{"compound": "W diffusion along the coincidence interface of Ru(0001) with two sheets of graphene", "system": "matched at 13:16 surface cells, rotated by 13.9°, graphene strained by -1% and -1%", "method": "r²SCAN+rVV10", "remark": "the same calculation in r2SCAN missed its lab check; an idealized interface", "relative stability of substitutional W (energy above the lowest-energy W state there) [eV]": 0.00, "E(W_Ru + V_Ru pair) − E(most stable W state there) [eV]": 1.19}
{"compound": "W in fcc Ir: grain-boundary diffusion, Σ9 (221)[11̄0] symmetric tilt", "method": "DFT (r2SCAN)", "remark": "this method missed its lab check", "relative stability of substitutional W (energy above the lowest-energy W state there) [eV]": 0.00, "E(W_Ir + V_Ir pair) − E(most stable W state there) [eV]": 1.23, "energy of the W interstitial/interstitialcy relative to the lowest-energy W configuration there [eV]": 2.86}